Simulation summary

formula & symmetry & functional & remark & result \\
\hline
GaAlB$_2$N$_4$ & Cm, No. 8 & PBE & - & hole conductivity effective mass (directional harmonic mean) 0.689 m0 \\
Hf3S5Se & R3 & PBEsol & - & hole conductivity effective mass (directional harmonic mean) 0.708 m0 \\
K4Ag2NbVS8 & F222 & PBE & - & hole conductivity effective mass (directional harmonic mean) 1.565 m0; E$_{mix}$ (ref. K$_2$AgVS$_4$ and K$_2$AgNbS$_4$, both Fddd) 0.795 meV per atom \\
SbVO$_4$ & P4/nbm, No. 125 & PBEsol & doubtful: the gap is so narrow that the bands may be inverted & hole conductivity effective mass (directional harmonic mean) 0.141 m0 \\
PbSi$_3$GeC$_5$ & R3m, No. 160 & r2SCAN+rVV10 & - & hole conductivity effective mass (directional harmonic mean) 0.571 m0 \\
Mg3Zn2O5 & C2/m & PBE+D3 & doubtful & hole conductivity effective mass (directional harmonic mean) 0.978 m0 \\
Cs$_2$SnGeCl$_6$ & P4/mmm, No. 123 & PBEsol & doubtful: the gap is so narrow that the bands may be inverted & hole conductivity effective mass (directional harmonic mean) 0.043 m0 \\
cubic AlP & - & PBEsol & - & hole conductivity effective mass (directional harmonic mean) 0.340 m0; max. Γ phonon freq. (computed cell) 434.6 1/cm \\